| Formula | Symmetry | Case | Functional | Remark | Result |
|---|---|---|---|---|---|
| AlKS2 | C2, No. 5 | - | DFT (r2SCAN) | - | lattice constant a 12.12 Å; lattice constant b 7.020 Å; lattice constant c 5.817 Å; density 1.789 g/cm³; mean distance to the nearest neighbour 2.472 Å; β of the conventional cell 102.3 ° |
| NiPt2Co2 | Imm2, No. 44 | biaxial ε∥ = -0.75%, (001) plane | EAM (force field) | - | energy relative to the unstrained cell 1.178 meV/atom; mean in-plane stress, positive in tension -2.016 GPa |
| FeMgF6 | R-3, No. 148 | - | DFT (PBEsol) | - | spin polarisation near the Fermi level 99.70 %; largest spin moment on one atom 3.287 μB |
| Au5Sn | R32 | -4.5% biaxial strain in the (11-20) plane | DFT (r2SCAN) | doubtful | energy relative to the unstrained cell 19.25 meV/atom; mean in-plane stress, positive in tension -1.928 GPa |
| Pd2GdSi2 | I4/mmm, No. 139 | uniaxially strained by -4.5% along [001] | DFT (r2SCAN) | - | volume 17.1 Å³ per atom |
| Al4La3Ge2 | C2/m, No. 12 | - | OFR2 | doubtful: it includes the strain energy of another functional's geometry | energy of formation -0.70 eV per atom |
| W5AlTa4 | P4/mmm, No. 123 | biaxial ε∥ = +1.2%, (100) plane | DFT (PBEsol) | - | volume 16.5 Å³ per atom |
| Pt8Rh | I4/mmm, No. 139 | uniaxially strained by -0.75% along [001] | HSEsol | - | density of states within about 0.2 eV of the Fermi level 1.444 states/eV per atom |